When Ba2TiS4 (Pnma) is calculated with G0W0@r²SCAN, before the exciton, the theoretical G0W0 band gap without excitonic effects is 3.59 eV.
When InGa$_3$O$_6$ (P$\bar{1}$, no. 2) is calculated with G0W0@r²SCAN, before the exciton, the theoretical G0W0 band gap without excitonic effects is 4.37 eV.